1. monoclinic ZrO2, space group P21/c, clamped to the polar phase's (111) plane at -1% biaxial strain, in its own lowest orientation: r2SCAN+rVV10 (remark: the monoclinic phase is strongly distorted) mean qB(Zr) 2.69 e, mean qB(O) -1.34 e
2. polar orthorhombic (Pca21) HfO2 with Zr on 50% of the cation sites, with the dopants filling adjacent cation planes in turn, normal to the polar phase's b axis, stress-free, Hf16Zr16O64 cell: r2SCAN+rVV10 mean qB(Zr) 2.69 e, mean qB(Hf) 2.73 e, mean qB(O) -1.36 e